## ordered Si$_{0.5}$Ge$_{0.5}$ (space group Imm2, orthorhombic), -1.6% biaxial strain in the (001) plane
GFN1-xTB (tight binding) results
V/N: 23.9 Å^3/atom

## CsRb4Cl5 (space group Immm)
PBEsol results
calculated energy gap: 4.79 eV

## AuAgF6 (space group P312)
PBEsol results
remark: doubtful
ε$_{s}$: 17.8

## KCuS (space group P-6m2)
SG4 results
remark: without LO-TO splitting
highest phonon wavenumber at q = 0 (without LO–TO splitting): 264 1/cm